DFT results

the calcium gold oxide CaAu$_2$O$_4$ (space group I4$_1$/a) was studied in HSE06 hybrid DFT, where its theoretical E$_{gap}$ equals 3.44 eV.

half-Heusler RhScTe was studied in perturbation theory (r²SCAN), where its high-frequency dielectric constant used as input to AMSET equals 15.1.